First-principles data

1. gaseous NbCl5(py)⁺, doublet, cation of: pentachloro(pyridine)niobium: ωB97X-D3(BJ) charge on the Nb atom from Hirshfeld population analysis (HPA) 0.75 e, lowest Hirshfeld (stockholder) charge at any one chlorine centre -0.04 e, max. Hirshfeld charge on one Cl atom 0.02 e, Hirshfeld fragment charge, pyridine 0.33 e, Hirshfeld spin population on the Nb atom 0.00, minimum Cl atomic spin population (Hirshfeld) 0.00